1. HfZrO4 in Pc, Cu on Hf's site, polar orthorhombic phase, Hf and Zr in alternate (001) planes, charge -1, spin 1, about C1 symmetry, nucleus: Zr with 7 O at 2.04 to 2.28 Å, 3.5 Å from the atom with the most spin: DD-PBE0 on HSE06 geometries (remark: not checked against measurements) C_Q(⁹¹Zr) -20.7 MHz
2. 2×1-reconstructed (100) face of silicon with each row consisting of identically oriented NH2–Si–Si–H dimers, band of the symmetric N-H stretch of NH2 bonded to Si (3 modes per cell) at the reacting site before the step N-H* + SiMe3(NMe2) → N-SiMe3* + HNMe2, in-plane cell area of 1.2 nm²: DFT (PBEsol) (remark: not checked against measurements) infrared band strength per cell for out-of-plane polarisation 12 km/mol
3. decomposition of surface-bound SiH2CH3 to surface-bound SiHCH3 and hydrogen adatom on Cu(111): rev-vdW-DF2 (remark: this method missed its lab check) energy barrier for the surface reaction from the adsorbed initial state 0.31 eV
4. CH3CHO(ads) → CH3CO(ads) + H(ads) on Al-terminated RuAl(100): RPBE//rev-vdW-DF2 (remark: not checked against measurements) reaction energy with each species adsorbed separately 0.26 eV
5. amorphous HfO2 with 6.7 OH/nm², bis(2,4-dimethylpentadienyl)ruthenium adsorbed, A = 1.19 nm² per cell: optB88-vdW//r2SCAN+rVV10 (remark: not checked against measurements; one patch of a glass that a learned potential made) adsorption energy for molecular (undissociated) adsorption, negative if favourable -1.59 eV
6. elementary step SiF2I2* → SiFI2* + F* on the Si-terminated (011) surface of MnP-type RhSi (axes b < a < c): harmonic transition-state theory on optB88-vdW//rev-vdW-DF2 (remark: the same calculation in rev-vdW-DF2 missed its lab check on barriers; the path may rise further; only an estimate, as no saddle converged; further bonds break past the saddle) log10(k_f/s⁻¹) at 200 °C 10.6, log10(k_f/s⁻¹) at 300 °C 10.9, log10(k_f/s⁻¹) at 400 °C 11.0, log10 k_b (s⁻¹ per site, unit coverages) at 300 °C -1.2, reactive sticking coefficient at 300 °C (log10) -0.2
7. non-crystalline InGaZnO4 formed by cooling at 270 kelvin per picosecond, H atom (neighbours Zn at 1.69 Å (which has 3 O), Ga at 1.71 Å (4 O); nearest O at 2.50 and 2.65 Å) at an O vacancy holding two H (charge +2; as one H on metal and a hydroxyl; the missing O was bonded to 1 In, 1 Ga and 2 Zn; nearest metals Ga at 1.8 Å, Zn at 2.1 Å, In at 2.3 Å, Zn at 2.5 Å and Zn at 3.3 Å): DFT (r2SCAN) (remark: such values missed their lab check, which had only other elements; a learned potential made the glass) ²H quadrupole coupling constant C_Q 0.082 MHz, electric field gradient asymmetry parameter 0.10
8. gas-phase ion-pair formation e⁻ + MnMe2 → MnMe⁺ + CH3⁻ + e⁻: CCSD(T)//ωB97X-D3(BJ) (remark: not checked against measurements) thermochemical threshold E_th(0 K) 9.36 eV